Calculated properties

We ran harmonic transition-state theory on r2SCAN+rVV10//rev-vdW-DF2 on the reaction Mo(N(CH3)2)2* → Mo(N(CH3)2)* + N(CH3)2* on Mo/Si-terminated tetragonal MoSi2(110) (remark: the same calculation in rev-vdW-DF2 missed its lab check on barriers) and found that its log10 kf(200 °C) in s⁻¹ is -5.0, its log10 kf(300 °C) in s⁻¹ is -1.9, its log10 kf(400 °C) in s⁻¹ is 0.2 and its log₁₀(k_−1/s⁻¹), reverse step, per site with θ = 1 for each reacting adsorbate, T = 300 °C is 5.1. We ran harmonic transition-state theory on optB88-vdW//rev-vdW-DF2 on AlH(CH3)2* + CuCl* → AlH(CH3)2Cl* + Cu* on Al/Cu-terminated θ-CuAl2(101) (remark: the same calculation in rev-vdW-DF2 missed its lab check on barriers; further bonds break past the saddle) and found that its base-10 logarithm of the per-site forward rate constant in s⁻¹ at 200 °C and unit coverages is 10.8, its base-10 logarithm of the per-site forward rate constant in s⁻¹ at 300 °C and unit coverages is 11.0 and its base-10 logarithm of the per-site forward rate constant in s⁻¹ at 400 °C and unit coverages is 11.2. When the dissociation of adsorbed HCOOH into adsorbed CHOH and O on CH3-precovered Ru(0001) (5.9 CH3 per nm²) (1.02 nm² cell) is calculated with harmonic transition-state theory on rev-vdW-DF2 (remark: this method missed its lab check on clean surfaces' barriers), the log10 kf(200 °C) in s⁻¹ is 2.2, the log10 kf(300 °C) in s⁻¹ is 3.9 and the log10 kf(400 °C) in s⁻¹ is 5.1. We ran harmonic transition-state theory on r2SCAN+rVV10//rev-vdW-DF2 on the reaction SiCl4* → SiCl3* + Cl* on Ni-terminated δ-Ni2Si(100) (axes b < a < c) precovered with 15.3 Si per nm² (1.05 nm² cell) (remark: the same calculation in rev-vdW-DF2 missed its lab check on clean surfaces' barriers) and found that its log10 kf(200 °C) in s⁻¹ is 3.5, its log10 kf(300 °C) in s⁻¹ is 5.0, its log10 kf(400 °C) in s⁻¹ is 6.1, its log₁₀(k_−1/s⁻¹), reverse step, per site with θ = 1 for each reacting adsorbate, T = 300 °C is -1.5 and its log₁₀ of the surface reaction probability per collision from the gas phase at 300 °C is -7.0. We ran harmonic transition-state theory on optB88-vdW//rev-vdW-DF2 on F loss from TiF4* to form TiF3* and F* on the Si-terminated (111) facet of C54-type TiSi2 already bearing 5.9 I adatoms per nm² (1.36 nm² cell) (remark: the same calculation in rev-vdW-DF2 missed its lab check on clean surfaces' barriers; the layer has a lower arrangement that the search missed; the surface itself rearranges; a lower path, on which other bonds change too, may exist; DFT didn't follow the whole path; may be too fast, as any rise to the separated fragments isn't counted) and found that its log10 kf(200 °C) in s⁻¹ is -8.5, its log10 kf(300 °C) in s⁻¹ is -5.3, its log10 kf(400 °C) in s⁻¹ is -3.0 and its common logarithm of the reaction probability per surface collision from the gas phase at 300 °C, layer blocking not included is -17.0. When the reaction H2O2* → OOH* + H* on Rh(111) precovered with 1.3 hfac per nm² (1.57 nm² cell, hfac: hexafluoroacetylacetonate) is calculated with harmonic transition-state theory on rev-vdW-DF2 (remark: this method missed its lab check on clean surfaces' barriers; an adsorbed state may be short-lived; only an estimate, as no saddle converged; may be too fast, as any rise to the separated fragments isn't counted; a reactant or product has no intact minimum), the log10 kf(200 °C) in s⁻¹ is 4.8, the log10 kf(300 °C) in s⁻¹ is 6.0 and the log10 kf(400 °C) in s⁻¹ is 6.9. When the reaction MoHCp2* → MoH(Cp)* + (Cp)* on Mo(111) is calculated with harmonic transition-state theory on rev-vdW-DF2 (remark: this method missed its lab check on barriers; an adsorbate's ring lies on the surface, and has nearly left its metal), the log10 kf(200 °C) in s⁻¹ is 10.1, the log10 kf(300 °C) in s⁻¹ is 10.5 and the log10 kf(400 °C) in s⁻¹ is 10.9. When the reaction Ir(Cp)* → Ir* + (Cp)* on Ir(111) precovered with 3.9 N per nm² (1.03 nm² cell) is calculated with harmonic transition-state theory on optB88-vdW//rev-vdW-DF2 (remark: the same calculation in rev-vdW-DF2 missed its lab check on clean surfaces' barriers; DFT didn't follow the whole path), the log10 kf(200 °C) in s⁻¹ is -5.6, the log10 kf(300 °C) in s⁻¹ is -2.6, the log10 kf(400 °C) in s⁻¹ is -0.5 and the log₁₀(k_−1/s⁻¹), reverse step, per site with θ = 1 for each reacting adsorbate, T = 300 °C is 9.3. When the reaction cyclo[CH2CH2CH2CHCHCH]* → chd* + H* on Al/Ru-terminated RuAl(110) (chd: 1,3-cyclohexadiene) is calculated with harmonic transition-state theory on r2SCAN+rVV10//rev-vdW-DF2 (remark: the same calculation in rev-vdW-DF2 missed its lab check on barriers; the slab's lower magnetic state isn't used), the log10 kf(200 °C) in s⁻¹ is 11.6, the log10 kf(300 °C) in s⁻¹ is 11.9, the log10 kf(400 °C) in s⁻¹ is 12.1 and the log₁₀(k_−1/s⁻¹), reverse step, per site with θ = 1 for each reacting adsorbate, T = 300 °C is 7.4. When the reaction CH2CHCH2* → CH2CHCH* + H* on Pt(111) is calculated with harmonic transition-state theory on optB88-vdW//rev-vdW-DF2 (remark: the same calculation in rev-vdW-DF2 missed its lab check on barriers), the log10 kf(200 °C) in s⁻¹ is 3.8, the log10 kf(300 °C) in s⁻¹ is 5.5, the log10 kf(400 °C) in s⁻¹ is 6.6 and the log₁₀(k_−1/s⁻¹), reverse step, per site with θ = 1 for each reacting adsorbate, T = 300 °C is 6.4. We ran harmonic transition-state theory on rev-vdW-DF2 on Si3H8* → SiH3SiH2SiH2* + H* on CoSi(100) (Co/Si-terminated) with 3.2 nm⁻² of preadsorbed N,N'-dimethylacetamidinate (1.56 nm² cell, Me-amd: N,N'-dimethylacetamidinate) (remark: this method missed its lab check on clean surfaces' barriers; it may split as it lands; the layer has a lower arrangement that the search missed) and found that its log10 kf(200 °C) in s⁻¹ is 8.0, its log10 kf(300 °C) in s⁻¹ is 8.9 and its log10 kf(400 °C) in s⁻¹ is 9.4. When the surface dissociation step CH3CH2CH3* + * → CH3CH2CH2* + H* on Co/Si-terminated CoSi2(110) is calculated with harmonic transition-state theory on RPBE//rev-vdW-DF2 (remark: the reactant is unbound in this method, so this means little), the log10 kf(200 °C) in s⁻¹ is 0.3, the log10 kf(300 °C) in s⁻¹ is 2.3 and the log10 kf(400 °C) in s⁻¹ is 3.7.